Computed values

When the (100) surface of In2Al2S5O (C2) (18.1 Å film) is calculated with PBE (remark: doubtful: it includes the strain energy of another functional's geometry), the surface energy γ is 0.4 J/m2.